According to PET-OMat-S (machine-learned potential), the (11-20) surface of RuPt (P-6m2) (9.6 Å film) has a surface formation energy of 2.33 J m⁻².